Relaxed structures from a DFT study of B on Te's site in Mg3CdTe4 (P-43m)

They can include metastable forms and reference structures, such as a clean host or a free molecule. Learned potentials proposed many of the starting structures, and made any amorphous part.

A periodic cell (BCd6Mg18Te23, charge +2, net moment 1 μB), relaxed in HSE06:
48
Lattice="6.4584 -6.4584 6.4584 6.4584 -6.4584 -6.4584 6.4584 12.9167 0" pbc="T T T"
Te 11.342 4.786 -4.869
Te 10.47 -2.41 -4.403
B 9.417 -4.139 -3.37
Mg 9.449 -6.442 -3.335
Mg 12.964 3.18 -3.257
Mg 9.775 6.498 -3.334
Mg 9.438 -0.018 -3.161
Mg 12.919 -3.23 -3.148
Mg 7.102 -3.489 -3.002
Te 4.801 1.606 -1.759
Te 11.249 1.58 -1.772
Te 8.18 4.777 -1.781
Te 4.979 -4.851 -1.744
Te 14.551 -1.599 -1.656
Te 11.073 -4.677 -1.632
Te 14.58 4.766 -1.64
Te 7.96 -1.448 -1.36
Mg 3.311 3.488 -0.543
Cd 6.865 6.807 -0.484
Mg 3.381 -3.27 -0.088
Cd 12.887 0.035 -0.069
Mg 9.747 3.217 -0.081
Mg 9.782 -9.691 0.025
Cd 12.778 -6.594 0.012
Mg 16.096 -3.222 0.003
Cd 12.93 6.406 -0.039
Mg 9.592 -3.079 0.13
Cd 6.274 0.163 0.169
Te 14.462 -4.877 1.512
Te 8.136 -4.922 1.608
Te 14.58 1.606 1.552
Te 8.044 1.794 1.598
Te 11.301 4.789 1.585
Te 8.164 8.105 1.56
Te 11.556 -8.389 1.739
Te 4.703 -1.593 1.664
Te 11.307 -1.55 1.651
Mg 9.825 -6.604 3.061
Mg 6.439 -3.289 3.062
Mg 12.912 -3.237 3.131
Mg 9.648 0.109 3.094
Mg 12.94 3.177 3.116
Mg 9.689 6.406 3.139
Te 7.931 -1.501 4.595
Te 8.211 -8.199 4.696
Te 11.27 8.099 4.72
Te 11.231 1.671 4.777
Cd 12.594 6.021 5.925

A periodic cell (BCd6Mg18Te23, charge +1, net moment 2 μB), relaxed in HSE06:
48
Lattice="6.4584 -6.4584 6.4584 6.4584 -6.4584 -6.4584 6.4584 12.9167 0" pbc="T T T"
Te 8.107 1.564 -4.781
Te 11.283 4.805 -4.849
Te 10.67 -2.27 -4.495
B 9.065 -3.869 -4.32
Mg 9.611 -5.997 -3.337
Mg 6.941 -3.326 -3.333
Mg 9.759 6.547 -3.279
Mg 12.988 3.267 -3.247
Mg 12.879 -3.381 -3.097
Mg 9.591 -0.053 -3.083
Te 8.173 -7.95 -1.784
Te 4.995 -4.769 -1.762
Te 14.543 -1.657 -1.675
Te 4.817 1.559 -1.7
Te 11.331 1.63 -1.703
Te 8.18 4.783 -1.728
Te 11.331 -4.915 -1.431
Te 8.054 -1.617 -1.432
Cd 6.783 6.76 -0.417
Mg 2.956 2.924 -0.216
Mg 9.687 -9.592 -0.073
Cd 6.49 -6.466 -0.073
Mg 3.378 -3.224 -0.063
Mg 16.07 -3.258 0.033
Cd 12.933 -0.004 -0.04
Mg 9.724 3.181 -0.014
Cd 12.95 -6.607 0.097
Mg 9.713 -3.245 0.072
Cd 6.373 0.014 0.09
Te 14.587 1.651 1.548
Te 8.083 -4.872 1.645
Te 11.324 -1.606 1.636
Te 8.075 1.661 1.64
Te 11.305 4.824 1.568
Te 8.141 8.12 1.57
Te 11.415 -8.312 1.689
Te 4.656 -1.507 1.694
Mg 9.774 -6.544 3.102
Mg 6.406 -3.18 3.094
Mg 12.913 3.192 3.124
Mg 9.665 6.404 3.146
Mg 12.898 -3.255 3.196
Mg 9.655 -0.04 3.18
Te 14.615 4.749 4.731
Te 11.226 8.132 4.713
Te 8.044 -1.679 4.755
Te 11.213 1.663 4.773
Cd 12.546 6.073 5.971

A periodic cell (BCd6Mg18Te23, net moment 3 μB), relaxed in HSE06 with forces of up to 0.15 eV/Å left:
48
Lattice="6.4584 -6.4584 6.4584 6.4584 -6.4584 -6.4584 6.4584 12.9167 0" pbc="T T T"
Cd 6.676 -6.237 -6.249
B 8.069 -4.849 -4.852
Te 11.226 -1.706 -4.837
Te 11.351 4.905 -4.839
Mg 9.508 -6.293 -3.429
Mg 6.619 -3.413 -3.432
Mg 9.676 -0.01 -3.254
Mg 6.426 3.215 -3.198
Mg 12.924 3.238 -3.246
Mg 9.685 6.469 -3.237
Te 8.104 -8.026 -1.704
Te 4.882 -4.809 -1.699
Te 11.221 -4.845 -1.713
Te 8.082 -1.713 -1.717
Te 11.282 1.631 -1.655
Te 11.351 -11.277 -1.556
Te 1.631 -1.561 -1.556
Te 14.549 -1.629 -1.635
Te 4.774 1.628 -1.572
Te 8.097 4.815 -1.632
Cd 12.882 -6.456 -0.052
Cd 6.457 -0.071 -0.053
Mg 9.689 -9.633 -0.032
Cd 6.459 -6.453 -0.015
Mg 3.261 -3.236 -0.032
Mg 9.688 -3.24 -0.02
Mg 16.167 -3.188 0.022
Cd 12.921 0.019 0.01
Mg 9.688 3.208 0.014
Cd 6.444 6.417 0.02
Mg 3.051 3.039 0.168
Te 11.337 -8.127 1.638
Te 8.092 -4.824 1.641
Te 14.523 -4.813 1.618
Te 4.774 -1.596 1.642
Te 11.281 -1.64 1.629
Te 8.09 1.57 1.624
Te 14.546 1.687 1.637
Te 11.288 4.833 1.636
Te 8.115 8.073 1.628
Mg 9.712 -6.48 3.232
Mg 6.439 -3.204 3.234
Mg 6.464 3.212 3.214
Mg 9.692 -0.034 3.27
Mg 12.917 3.273 3.281
Mg 9.73 6.474 3.272
Te 8.104 -1.696 4.888
Te 11.285 1.634 4.853

A periodic cell (BCd6Mg18Te23, charge -1, net moment 2 μB), relaxed in HSE06:
48
Lattice="6.4584 -6.4584 6.4584 6.4584 -6.4584 -6.4584 6.4584 12.9167 0" pbc="T T T"
Cd 6.662 -6.187 -6.037
B 8.088 -4.846 -4.911
Te 11.274 4.82 -4.853
Te 11.288 -1.633 -4.823
Mg 9.5 -6.145 -3.515
Mg 6.729 -3.468 -3.52
Mg 12.933 3.267 -3.254
Mg 9.713 6.464 -3.251
Mg 9.682 -0.006 -3.232
Mg 6.411 3.195 -3.185
Te 8.138 -7.981 -1.749
Te 4.907 -4.787 -1.731
Te 11.248 -4.843 -1.685
Te 8.077 -1.705 -1.709
Te 14.552 -1.634 -1.645
Te 4.745 1.649 -1.55
Te 11.298 1.642 -1.644
Te 17.783 1.587 -1.57
Te 8.095 4.822 -1.643
Te 1.563 -1.563 -1.548
Mg 9.704 -9.636 -0.085
Mg 3.268 -3.192 -0.079
Cd 6.429 -0.069 -0.062
Cd 12.868 -6.511 -0.049
Cd 6.472 -6.445 -0.048
Mg 9.679 -3.246 -0.019
Mg 16.129 -3.242 0.01
Cd 12.927 0.008 0.011
Mg 9.682 3.213 0.01
Cd 6.468 6.466 0.003
Mg 3.063 3.018 0.365
Te 8.089 -4.831 1.65
Te 14.497 -4.845 1.628
Te 11.277 -1.646 1.632
Te 8.084 1.571 1.622
Te 14.56 1.681 1.615
Te 11.293 4.835 1.611
Te 8.134 8.106 1.609
Te 11.324 -8.158 1.657
Te 4.771 -1.585 1.656
Mg 6.458 3.216 3.22
Mg 9.726 6.485 3.247
Mg 9.687 -6.51 3.27
Mg 6.416 -3.226 3.267
Mg 9.656 -0.064 3.277
Mg 12.938 3.274 3.259
Te 11.274 1.626 4.812
Te 8.126 -1.741 4.923

A periodic cell (BCd6Mg18Te23, charge -2, net moment 1 μB), relaxed in HSE06:
48
Lattice="6.4584 -6.4584 6.4584 6.4584 -6.4584 -6.4584 6.4584 12.9167 0" pbc="T T T"
Cd 6.766 -6.204 -5.84
B 8.088 -4.768 -4.781
Te 11.303 -1.619 -4.808
Te 11.255 4.788 -4.831
Mg 9.508 -6.177 -3.745
Mg 6.695 -3.394 -3.692
Mg 12.912 -3.243 -3.217
Mg 9.675 -0.015 -3.217
Mg 6.4 3.17 -3.185
Mg 12.934 3.267 -3.228
Mg 9.722 6.468 -3.237
Te 8.163 -7.991 -1.775
Te 4.893 -4.757 -1.753
Te 11.235 -4.88 -1.736
Te 8.051 -1.688 -1.718
Te 14.571 -1.629 -1.645
Te 11.294 1.635 -1.624
Te 8.085 4.816 -1.645
Te 11.358 -11.352 -1.52
Te 4.74 1.671 -1.522
Te 8.006 11.347 -1.536
Mg 9.698 -9.633 -0.102
Cd 12.841 -6.512 -0.074
Cd 6.487 -6.426 -0.118
Mg 9.668 -3.269 -0.084
Mg 3.271 -3.205 -0.089
Cd 6.44 -0.067 -0.065
Mg 16.13 -3.26 0.013
Cd 12.926 -0.011 0.021
Mg 9.685 3.225 0.024
Cd 6.466 6.467 0.01
Mg 3.018 2.978 0.485
Te 11.221 -8.066 1.641
Te 14.495 -4.859 1.623
Te 8.082 -4.823 1.629
Te 4.846 -1.666 1.635
Te 11.265 -1.675 1.615
Te 8.091 1.585 1.633
Te 14.558 1.667 1.612
Te 11.309 4.86 1.597
Te 8.13 8.107 1.619
Mg 12.95 3.285 3.248
Mg 9.645 -6.464 3.304
Mg 6.442 -3.255 3.303
Mg 9.645 -0.086 3.272
Mg 9.76 6.517 3.26
Te 11.277 1.62 4.795
Te 8.144 -1.74 4.942

A periodic cell (BCd6Mg18Te23, charge -3), relaxed in HSE06:
48
Lattice="6.4584 -6.4584 6.4584 6.4584 -6.4584 -6.4584 6.4584 12.9167 0" pbc="T T T"
Cd 7.001 -5.98 -5.969
Te 11.321 4.861 -4.894
Te 8.087 1.601 -4.844
B 8.214 -4.706 -4.686
Mg 9.373 -6.14 -3.527
Mg 6.78 -3.541 -3.534
Mg 12.838 -3.243 -3.231
Mg 9.671 -0.068 -3.231
Mg 6.438 3.177 -3.227
Mg 12.899 3.301 -3.245
Mg 9.764 6.441 -3.245
Te 8.134 -8.085 -1.658
Te 4.843 -4.786 -1.662
Te 14.548 -1.648 -1.663
Te 8.083 4.831 -1.655
Te 11.266 -4.878 -1.64
Te 8.044 -1.653 -1.642
Te 11.276 1.628 -1.649
Te 4.772 1.665 -1.622
Mg 9.752 -9.687 -0.052
Cd 6.474 -6.449 -0.074
Mg 9.667 -3.254 -0.053
Mg 3.241 -3.171 -0.051
Cd 12.877 -6.545 -0.032
Mg 16.166 -3.219 0.03
Cd 6.38 -0.042 -0.035
Cd 12.933 -0.001 -0.012
Mg 9.669 3.225 -0.004
Cd 6.431 6.449 0.034
Mg 2.894 2.896 0.302
Te 8.084 -4.833 1.636
Te 11.28 -1.641 1.615
Te 8.061 1.631 1.62
Te 14.568 1.625 1.62
Te 4.787 4.793 1.584
Te 11.278 4.828 1.613
Te 8.087 8.116 1.619
Te 11.308 -8.149 1.677
Te 4.774 -1.605 1.674
Mg 9.692 -6.511 3.241
Mg 6.397 -3.231 3.242
Mg 9.639 -0.029 3.23
Mg 12.96 3.259 3.233
Mg 9.714 6.516 3.24
Te 8.121 -1.69 4.829
Te 11.276 1.629 4.792
Te 14.489 4.867 4.852
Te 11.338 8.018 4.865

A periodic cell (BCd6Mg18Te23, charge +5), relaxed in DD-RSH-CAM:
48
Lattice="6.4584 -6.4584 6.4584 6.4584 -6.4584 -6.4584 6.4584 12.9167 0" pbc="T T T"
Te 11.228 4.788 -4.77
Te 11.068 -1.848 -4.618
Mg 9.644 0.334 -3.296
Mg 12.886 3.206 -3.262
Mg 9.569 6.396 -3.276
Mg 9.923 -6.954 -2.997
Mg 5.922 -3.093 -3.01
B 10.037 -2.902 -3.004
Te 11.073 -4.552 -2.01
Te 8.336 -1.936 -2.026
Te 4.804 1.524 -1.753
Te 8.036 4.725 -1.655
Te 11.239 -11.236 -1.632
Te 14.584 -1.59 -1.62
Te 11.31 1.632 -1.646
Te 14.461 4.775 -1.612
Te 11.157 7.947 -1.592
Te 8.078 11.174 -1.646
Mg 3.503 3.532 -0.531
Cd 6.815 6.801 -0.343
Mg 9.785 3.298 -0.085
Mg 16.156 -3.186 -0.032
Cd 12.885 -0.033 -0.016
Mg 15.968 3.086 -0.012
Cd 12.839 6.382 0.04
Mg 9.598 9.587 0.009
Mg 9.639 -3.299 0.185
Cd 13.204 -6.821 0.382
Cd 6.141 0.353 0.351
Te 14.46 -4.71 1.545
Te 4.865 -1.763 1.547
Te 8.248 1.604 1.507
Te 11.103 -8.125 1.56
Te 8.031 -4.904 1.616
Te 11.237 -1.657 1.606
Te 14.456 1.566 1.659
Te 11.252 4.787 1.679
Te 8.088 8.07 1.713
Mg 6.845 3.245 3.133
Mg 9.526 -6.526 3.213
Mg 6.452 -3.356 3.201
Mg 12.844 -3.208 3.186
Mg 9.716 -0.01 3.182
Mg 12.85 3.159 3.207
Mg 9.715 6.447 3.225
Te 7.983 -1.586 4.703
Te 11.195 1.599 4.837
Cd 12.511 6.061 6.087

A periodic cell (BCd6Mg18Te23, charge +4, net moment 1 μB), relaxed in DD-RSH-CAM:
48
Lattice="6.4584 -6.4584 6.4584 6.4584 -6.4584 -6.4584 6.4584 12.9167 0" pbc="T T T"
Te 11.217 4.789 -4.768
Te 11.088 -1.838 -4.634
Mg 9.678 0.231 -3.27
Mg 12.892 3.212 -3.255
Mg 9.57 6.418 -3.257
B 9.835 -3.136 -3.221
Mg 9.972 -6.842 -2.986
Mg 6.012 -3.008 -2.987
Te 11.099 -4.556 -1.95
Te 8.345 -1.92 -1.989
Te 4.789 1.526 -1.73
Te 14.489 4.805 -1.654
Te 8.081 11.193 -1.656
Te 11.241 -11.234 -1.65
Te 14.588 -1.598 -1.625
Te 11.307 1.64 -1.641
Te 8.043 4.736 -1.633
Te 11.196 7.983 -1.631
Mg 3.492 3.502 -0.409
Cd 6.692 6.683 -0.222
Mg 9.771 3.275 -0.051
Mg 16.129 -3.207 -0.014
Cd 12.889 -0.03 -0.018
Mg 15.983 3.124 -0.029
Cd 12.868 6.406 0.014
Mg 9.606 9.576 -0.017
Mg 9.671 -3.258 0.133
Cd 13.146 -6.721 0.291
Cd 6.226 0.276 0.276
Te 11.125 -8.114 1.547
Te 4.836 -1.746 1.538
Te 8.054 -4.869 1.596
Te 14.488 -4.741 1.601
Te 11.256 -1.646 1.63
Te 8.221 1.618 1.561
Te 14.474 1.585 1.645
Te 11.276 4.802 1.665
Te 8.083 8.072 1.699
Mg 9.543 -6.511 3.186
Mg 6.444 -3.331 3.172
Mg 12.849 -3.22 3.214
Mg 9.702 -0.024 3.207
Mg 12.857 3.155 3.213
Mg 6.742 3.254 3.164
Mg 9.709 6.444 3.215
Te 7.996 -1.626 4.728
Te 11.2 1.599 4.849
Cd 12.498 6.058 6.083

A periodic cell (BCd6Mg18Te23, charge +3), relaxed in DD-RSH-CAM with forces of up to 0.17 eV/Å left:
48
Lattice="6.4584 -6.4584 6.4584 6.4584 -6.4584 -6.4584 6.4584 12.9167 0" pbc="T T T"
Cd 6.529 -6.389 -6.226
Te 8.225 1.551 -4.842
Te 11.33 4.836 -4.789
Te 11.443 -1.687 -4.721
Mg 6.634 3.201 -3.282
Mg 9.794 -0.03 -3.223
Mg 12.888 3.174 -3.208
Mg 9.691 6.435 -3.244
Mg 10.13 -6.991 -2.803
Mg 6.032 -2.906 -2.831
Te 11.063 -10.74 -1.865
Te 8.218 -1.758 -1.721
Te 4.982 1.575 -1.748
Te 11.412 -4.925 -1.612
Te 14.636 -1.673 -1.577
Te 11.3 1.599 -1.589
Te 8.168 4.787 -1.634
Te 14.383 4.921 -1.632
Te 11.188 8.045 -1.55
Te 8.046 11.321 -1.486
B 12.877 -10.776 -0.569
Mg 3.743 3.353 -0.167
Cd 6.724 0.042 -0.142
Mg 9.737 -3.355 -0.031
Mg 16.239 -3.243 0.011
Cd 12.951 -0.053 -0.019
Mg 9.777 3.275 0.011
Mg 15.817 3.356 0.119
Cd 6.645 6.401 0.078
Cd 12.846 6.523 0.14
Mg 9.62 9.663 0.06
Cd 12.804 -6.45 0.293
Te 4.838 -1.448 1.396
Te 11.354 -1.786 1.589
Te 8.201 1.621 1.626
Te 11.046 -8.067 1.739
Te 8.109 -4.786 1.668
Te 14.488 1.589 1.706
Te 11.34 4.787 1.748
Te 8.167 8.076 1.768
Mg 10.242 0.327 2.834
Mg 6.467 -3.019 2.904
Mg 6.622 3.155 3.297
Mg 9.735 6.387 3.295
Mg 9.541 -6.409 3.38
Mg 12.967 3.221 3.367
Te 11.386 1.553 4.944
Te 7.6 -2.502 5.493

A periodic cell (BCd6Mg18Te23, charge +2, net moment 1 μB), relaxed in DD-RSH-CAM with forces of up to 0.11 eV/Å left:
48
Lattice="6.4584 -6.4584 6.4584 6.4584 -6.4584 -6.4584 6.4584 12.9167 0" pbc="T T T"
Te 11.338 4.781 -4.865
Te 10.466 -2.416 -4.403
B 9.411 -4.142 -3.376
Mg 9.456 -6.448 -3.33
Mg 12.962 3.179 -3.258
Mg 9.776 6.496 -3.334
Mg 9.441 -0.019 -3.162
Mg 12.919 -3.23 -3.149
Mg 7.094 -3.484 -2.998
Te 4.798 1.612 -1.765
Te 11.244 1.584 -1.775
Te 8.184 4.773 -1.786
Te 4.974 -4.849 -1.747
Te 14.556 -1.605 -1.66
Te 11.067 -4.668 -1.637
Te 14.583 4.761 -1.644
Te 7.968 -1.45 -1.361
Mg 3.314 3.491 -0.544
Cd 6.863 6.804 -0.481
Mg 3.38 -3.269 -0.088
Cd 12.888 0.034 -0.069
Mg 9.745 3.218 -0.081
Mg 9.783 -9.693 0.024
Cd 12.777 -6.588 0.007
Mg 16.096 -3.225 0.004
Cd 12.93 6.404 -0.038
Mg 9.594 -3.078 0.134
Cd 6.274 0.165 0.168
Te 14.466 -4.875 1.517
Te 8.139 -4.917 1.615
Te 14.585 1.609 1.558
Te 8.049 1.797 1.602
Te 11.296 4.785 1.591
Te 8.168 8.109 1.564
Te 11.551 -8.389 1.738
Te 4.701 -1.598 1.666
Te 11.303 -1.553 1.657
Mg 9.824 -6.604 3.063
Mg 6.438 -3.288 3.064
Mg 12.914 -3.237 3.13
Mg 9.648 0.11 3.095
Mg 12.94 3.177 3.114
Mg 9.687 6.408 3.139
Te 7.937 -1.504 4.592
Te 8.213 -8.203 4.69
Te 11.267 8.101 4.714
Te 11.228 1.676 4.772
Cd 12.595 6.023 5.926

A periodic cell (BCd6Mg18Te23, charge +1, net moment 2 μB), relaxed in DD-RSH-CAM with forces of up to 0.14 eV/Å left:
48
Lattice="6.4584 -6.4584 6.4584 6.4584 -6.4584 -6.4584 6.4584 12.9167 0" pbc="T T T"
Te 8.11 1.569 -4.777
Te 11.28 4.801 -4.844
Te 10.665 -2.276 -4.489
B 9.061 -3.872 -4.323
Mg 9.616 -6.001 -3.334
Mg 6.937 -3.322 -3.33
Mg 9.759 6.545 -3.281
Mg 12.987 3.266 -3.248
Mg 12.88 -3.379 -3.098
Mg 9.593 -0.052 -3.085
Te 8.175 -7.956 -1.789
Te 4.989 -4.767 -1.766
Te 14.549 -1.662 -1.678
Te 4.813 1.564 -1.706
Te 11.326 1.634 -1.705
Te 8.184 4.78 -1.732
Te 11.329 -4.906 -1.434
Te 8.061 -1.618 -1.436
Cd 6.776 6.752 -0.41
Mg 2.962 2.932 -0.217
Mg 9.688 -9.594 -0.074
Cd 6.489 -6.467 -0.072
Mg 3.376 -3.223 -0.063
Mg 16.071 -3.26 0.033
Cd 12.934 -0.005 -0.04
Mg 9.723 3.182 -0.015
Cd 12.952 -6.605 0.096
Mg 9.713 -3.244 0.075
Cd 6.374 0.016 0.088
Te 11.321 -1.61 1.641
Te 8.08 1.664 1.644
Te 14.591 1.654 1.553
Te 11.3 4.821 1.574
Te 8.145 8.124 1.573
Te 11.41 -8.314 1.691
Te 8.087 -4.868 1.651
Te 4.654 -1.512 1.696
Mg 9.773 -6.545 3.103
Mg 6.405 -3.18 3.096
Mg 12.914 3.192 3.122
Mg 9.662 6.406 3.146
Mg 12.899 -3.253 3.197
Mg 9.657 -0.038 3.181
Te 8.047 -1.682 4.749
Te 14.617 4.745 4.726
Te 11.223 8.134 4.708
Te 11.211 1.668 4.769
Cd 12.549 6.075 5.973

A periodic cell (BCd6Mg18Te23, net moment 3 μB), relaxed in DD-RSH-CAM with forces of up to 0.21 eV/Å left:
48
Lattice="6.4584 -6.4584 6.4584 6.4584 -6.4584 -6.4584 6.4584 12.9167 0" pbc="T T T"
Cd 6.674 -6.239 -6.252
B 8.076 -4.841 -4.846
Te 11.222 -1.71 -4.832
Te 11.346 4.9 -4.835
Mg 9.512 -6.295 -3.426
Mg 6.617 -3.409 -3.428
Mg 9.676 -0.009 -3.254
Mg 6.426 3.216 -3.198
Mg 12.923 3.237 -3.247
Mg 9.684 6.469 -3.237
Te 8.107 -8.031 -1.71
Te 4.878 -4.807 -1.705
Te 11.217 -4.838 -1.716
Te 8.088 -1.715 -1.721
Te 11.277 1.633 -1.658
Te 11.345 -11.274 -1.562
Te 1.635 -1.566 -1.563
Te 14.553 -1.634 -1.638
Te 4.77 1.632 -1.576
Te 8.101 4.81 -1.636
Cd 12.882 -6.454 -0.052
Cd 6.457 -0.071 -0.053
Mg 9.689 -9.633 -0.033
Cd 6.459 -6.454 -0.015
Mg 3.261 -3.237 -0.033
Mg 9.688 -3.24 -0.019
Mg 16.167 -3.188 0.022
Cd 12.921 0.018 0.01
Mg 9.689 3.208 0.014
Cd 6.444 6.417 0.02
Mg 3.055 3.043 0.166
Te 11.332 -8.131 1.641
Te 8.096 -4.821 1.645
Te 14.527 -4.809 1.622
Te 4.77 -1.6 1.644
Te 11.276 -1.644 1.633
Te 8.095 1.575 1.629
Te 14.551 1.691 1.641
Te 11.284 4.828 1.641
Te 8.119 8.077 1.633
Mg 9.712 -6.48 3.232
Mg 6.438 -3.204 3.235
Mg 6.465 3.212 3.214
Mg 9.692 -0.034 3.27
Mg 12.916 3.272 3.281
Mg 9.729 6.474 3.272
Te 11.28 1.637 4.849
Te 8.107 -1.699 4.883

A periodic cell (BCd6Mg18Te23, charge -1, net moment 2 μB), relaxed in DD-RSH-CAM with forces of up to 0.10 eV/Å left:
48
Lattice="6.4584 -6.4584 6.4584 6.4584 -6.4584 -6.4584 6.4584 12.9167 0" pbc="T T T"
Cd 6.655 -6.191 -6.041
B 8.092 -4.841 -4.909
Te 11.287 -1.634 -4.818
Te 11.267 4.812 -4.845
Mg 9.504 -6.145 -3.515
Mg 6.726 -3.467 -3.519
Mg 12.933 3.265 -3.253
Mg 9.711 6.464 -3.251
Mg 9.682 -0.006 -3.232
Mg 6.411 3.196 -3.185
Te 8.141 -7.985 -1.755
Te 4.902 -4.785 -1.735
Te 11.245 -4.836 -1.688
Te 8.083 -1.709 -1.714
Te 1.568 -1.568 -1.554
Te 14.556 -1.639 -1.648
Te 11.293 1.645 -1.648
Te 17.777 1.593 -1.577
Te 4.743 1.653 -1.555
Te 8.098 4.817 -1.647
Mg 9.703 -9.635 -0.084
Mg 3.268 -3.194 -0.078
Cd 6.43 -0.069 -0.062
Cd 12.869 -6.509 -0.048
Cd 6.471 -6.446 -0.049
Mg 9.679 -3.246 -0.018
Mg 16.129 -3.243 0.009
Cd 12.927 0.007 0.011
Mg 9.683 3.212 0.01
Cd 6.469 6.465 0.002
Mg 3.067 3.02 0.366
Te 14.502 -4.841 1.632
Te 11.273 -1.65 1.636
Te 8.088 1.576 1.626
Te 14.563 1.685 1.619
Te 11.289 4.831 1.616
Te 8.139 8.11 1.614
Te 11.319 -8.161 1.66
Te 8.093 -4.827 1.654
Te 4.768 -1.589 1.659
Mg 6.458 3.217 3.219
Mg 9.725 6.483 3.247
Mg 9.688 -6.508 3.269
Mg 6.417 -3.224 3.267
Mg 9.656 -0.064 3.277
Mg 12.936 3.273 3.26
Te 11.269 1.628 4.809
Te 8.13 -1.743 4.921

A periodic cell (BCd6Mg18Te23, charge -2, net moment 1 μB), relaxed in DD-RSH-CAM:
48
Lattice="6.4584 -6.4584 6.4584 6.4584 -6.4584 -6.4584 6.4584 12.9167 0" pbc="T T T"
Cd 6.763 -6.207 -5.844
B 8.093 -4.763 -4.78
Te 11.302 -1.619 -4.803
Te 11.248 4.781 -4.823
Mg 9.509 -6.177 -3.744
Mg 6.694 -3.393 -3.692
Mg 12.912 -3.243 -3.218
Mg 9.675 -0.015 -3.218
Mg 6.399 3.171 -3.185
Mg 12.934 3.265 -3.228
Mg 9.72 6.468 -3.237
Te 8.165 -7.998 -1.779
Te 4.887 -4.755 -1.758
Te 11.233 -4.872 -1.738
Te 8.057 -1.69 -1.721
Te 14.574 -1.634 -1.649
Te 11.289 1.638 -1.627
Te 8.089 4.811 -1.649
Te 11.353 -11.347 -1.527
Te 4.738 1.675 -1.527
Te 8.011 11.341 -1.543
Mg 9.697 -9.633 -0.1
Cd 12.841 -6.511 -0.073
Cd 6.487 -6.426 -0.119
Mg 9.667 -3.269 -0.082
Mg 3.272 -3.206 -0.087
Cd 6.44 -0.067 -0.064
Mg 16.13 -3.26 0.012
Cd 12.926 -0.012 0.021
Mg 9.685 3.225 0.023
Cd 6.467 6.466 0.009
Mg 3.021 2.982 0.485
Te 11.217 -8.069 1.645
Te 14.499 -4.854 1.627
Te 8.086 -4.82 1.634
Te 4.843 -1.671 1.639
Te 11.261 -1.678 1.618
Te 8.095 1.59 1.637
Te 14.56 1.671 1.617
Te 11.305 4.856 1.601
Te 8.135 8.11 1.624
Mg 12.948 3.284 3.249
Mg 9.646 -6.463 3.303
Mg 6.443 -3.253 3.303
Mg 9.646 -0.086 3.271
Mg 9.759 6.515 3.261
Te 11.273 1.622 4.792
Te 8.148 -1.741 4.937

A periodic cell (BCd6Mg18Te23, charge -3), relaxed in DD-RSH-CAM:
48
Lattice="6.4584 -6.4584 6.4584 6.4584 -6.4584 -6.4584 6.4584 12.9167 0" pbc="T T T"
Cd 6.996 -5.983 -5.972
Te 11.313 4.854 -4.887
Te 8.091 1.607 -4.84
B 8.217 -4.701 -4.684
Mg 9.374 -6.14 -3.527
Mg 6.779 -3.54 -3.533
Mg 12.839 -3.243 -3.232
Mg 9.671 -0.067 -3.231
Mg 6.437 3.178 -3.227
Mg 12.9 3.299 -3.245
Mg 9.763 6.443 -3.245
Te 8.136 -8.09 -1.662
Te 4.837 -4.784 -1.665
Te 14.55 -1.653 -1.667
Te 11.272 1.632 -1.653
Te 8.088 4.825 -1.66
Te 11.266 -4.871 -1.64
Te 8.05 -1.653 -1.643
Te 4.771 1.669 -1.627
Mg 9.751 -9.687 -0.05
Cd 6.475 -6.448 -0.075
Mg 9.666 -3.253 -0.051
Cd 12.878 -6.545 -0.03
Mg 3.241 -3.172 -0.05
Mg 16.166 -3.219 0.028
Cd 6.379 -0.041 -0.033
Cd 12.932 -0.001 -0.012
Mg 9.67 3.225 -0.004
Cd 6.433 6.448 0.032
Mg 2.896 2.898 0.302
Te 8.088 -4.83 1.64
Te 11.277 -1.644 1.618
Te 8.066 1.634 1.623
Te 14.57 1.629 1.625
Te 4.787 4.794 1.59
Te 11.274 4.824 1.617
Te 8.091 8.117 1.623
Te 11.301 -8.151 1.681
Te 4.771 -1.612 1.678
Mg 9.693 -6.51 3.241
Mg 6.399 -3.231 3.243
Mg 9.639 -0.03 3.229
Mg 12.958 3.258 3.233
Mg 9.713 6.513 3.24
Te 8.125 -1.691 4.824
Te 11.272 1.631 4.789
Te 14.493 4.86 4.845
Te 11.331 8.022 4.858

A periodic cell (BCd6Mg18Te23, charge +4, atomic moments summing to 0.4 μB), relaxed in r2SCAN+rVV10:
48
Lattice="6.4584 -6.4584 6.4584 6.4584 -6.4584 -6.4584 6.4584 12.9167 0" pbc="T T T"
Te 11.256 4.824 -4.782
Te 11.106 -1.924 -4.578
Mg 9.691 0.159 -3.254
Mg 9.598 6.428 -3.256
Mg 12.861 3.202 -3.242
B 9.853 -3.206 -3.127
Mg 9.92 -6.806 -2.986
Mg 6.037 -3.007 -3.015
Te 8.342 -1.941 -1.925
Te 11.141 -4.634 -1.824
Te 11.227 -11.226 -1.657
Te 4.841 1.505 -1.745
Te 14.589 -1.602 -1.605
Te 11.29 1.621 -1.622
Te 8.062 4.755 -1.616
Te 14.451 4.815 -1.64
Te 11.197 8.017 -1.62
Mg 3.51 3.44 -0.371
Cd 6.73 6.737 -0.267
Mg 16.162 -3.192 -0.002
Cd 12.904 -0.009 -0.024
Mg 15.988 3.143 -0.029
Mg 9.751 3.259 -0.027
Cd 12.85 6.428 0.016
Mg 9.602 9.612 -0.001
Cd 13.141 -6.661 0.238
Mg 9.68 -3.271 0.196
Cd 6.26 0.262 0.268
Te 11.161 -8.091 1.511
Te 8.023 -4.87 1.619
Te 14.546 -4.759 1.608
Te 4.831 -1.708 1.557
Te 11.305 -1.645 1.628
Te 8.239 1.576 1.595
Te 14.483 1.595 1.646
Te 11.259 4.824 1.649
Te 8.07 8.086 1.7
Mg 9.575 -6.506 3.169
Mg 6.437 -3.301 3.196
Mg 12.899 -3.223 3.206
Mg 9.755 -0.053 3.231
Mg 6.752 3.178 3.239
Mg 12.873 3.203 3.18
Mg 9.688 6.444 3.214
Te 8.036 -1.641 4.756
Te 11.226 1.636 4.83
Te 14.554 4.76 4.793
Cd 12.509 6.08 6.052
